Computed values

Within HSE06 hybrid DFT, N on O's site in anatase TiO2 (space group I41/amd) (in its lowest form at each charge) (remark: an unsure charge correction; not checked against measurements) is found to have a change in charged-state formation energy at EF = VBM, q = -1, hydrostatic ΔV/V = +1.5% of -35 meV, a change in defect formation energy at +2% biaxial strain in the (001) plane for charge state -1, with the Fermi level at the VBM of -156 meV and an E_form(ε = +1%) − E_form(ε = 0), uniaxial σ ∥ [100], q = -1, EF = EV, lowest-energy orientation of -51 meV.
Within harmonic transition-state theory on r2SCAN+rVV10//rev-vdW-DF2, cleavage of bromine from surface-bound SiBrCl2, with SiCl2 and Br both staying adsorbed, on NbSi2(10-12) terminated by silicon (remark: the same calculation in rev-vdW-DF2 missed its lab check on barriers) is found to have a log10 of the forward rate constant in s⁻¹ at 200 °C of 10.9, a log10 of the forward rate constant in s⁻¹ at 300 °C of 11.2, a log10 of the forward rate constant in s⁻¹ at 400 °C of 11.4 and a log10 of the backward rate constant in site⁻¹ s⁻¹ at 300 °C and unit coverages of 6.4.
Within r2SCAN meta-GGA, a Zn atom (bonded to 4 O; to 5 O without the defect; 2.57 Å from the defect) at an O vacancy (charge 0; the missing O was bonded to 1 In, 1 Ga and 2 Zn; nearest metals Ga at 1.6 Å, Zn at 1.7 Å, In at 2.4 Å, Zn at 2.6 Å and Zn at 3.3 Å) in amorphous oxide with a metal composition of In:Ga:Zn = 1:1:4 (remark: not checked against measurements; a learned potential made the glass; with the core hole its sign may differ) is found to have an initial-state ΔBE(Zn 1s) vs. the Zn mean in the defect-free film of 0.11 eV and an initial-state ΔBE(Zn 1s) vs. the same atom without the defect of 0.29 eV.
Within HSE06 hybrid DFT, CsCl-type LuCd (space group Pm-3m) (r2SCAN structure) is found to have an average carrier speed at the Fermi level of 7.77 ×10⁵ m/s.
Within G0W0@r2SCAN + r2SCAN relaxation energies, a Sb dopant on a Ga site in monoclinic Al7GaN8 (space group Cm) (an ordered alloy) (remark: a charge may not be stable; the host's gap may be too narrow; not converged with the cell's size; not checked against measurements) is found to have a (+1/0) thermodynamic transition level above the valence band edge of 3.45 eV and a (−1/−2) thermodynamic transition level above the valence band edge of 5.20 eV.
the Si(NH2)2(OH)-NHSiH3 + H2O reaction in aqueous solution (H2PO4⁻-assisted Si–N cleavage, silicon nitride cluster model) (3 further explicit waters, etchant at 1 mol/L, associative path) was studied in ωB97M-V/SMD//B3LYP-D4 (remark: this method missed its lab check; probably overstates the barrier, as another protonated group would leave first; ωB97M-V's Si-N barriers are far below those from measured etch rates), where its gas-phase electronic energy term in the Gibbs free energy barrier ΔG‡ at 25 °C equals 109.8 kJ/mol, its ΔΔG‡_solv (continuum model, 25 °C) equals -61.4 kJ/mol, its zero-point correction to the Gibbs free energy barrier at 25 °C equals 0.5 kJ/mol, its thermal enthalpy term in the activation free energy at 25 °C equals -2.7 kJ/mol and its contribution of the entropy of activation to ΔG‡ at 25 °C (−TΔS‡) equals 3.2 kJ/mol.
the reaction Ta((CH3)3CN)(N(CH3)2)3* → Ta(N(CH3)2)3* + (CH3)3CN* on Al-terminated Al3Ta(110) was studied in harmonic transition-state theory on RPBE//rev-vdW-DF2, where its log10 of the backward rate constant in site⁻¹ s⁻¹ at 300 °C and unit coverages equals -5.3 and its log10 of the reaction probability per gas-surface collision at 300 °C equals -27.7.
CO2* → CO* + O* on N/Ti-terminated TiN(100) was studied in harmonic transition-state theory on optB88-vdW//rev-vdW-DF2 (remark: the same calculation in rev-vdW-DF2 missed its lab check on barriers), where its log10 of the forward rate constant in s⁻¹ at 200 °C equals 9.7, its log10 of the forward rate constant in s⁻¹ at 300 °C equals 10.5, its log10 of the forward rate constant in s⁻¹ at 400 °C equals 11.1, its log10 of the backward rate constant in site⁻¹ s⁻¹ at 300 °C and unit coverages equals 7.7 and its log10 of the reaction probability per gas-surface collision at 300 °C equals 0.0.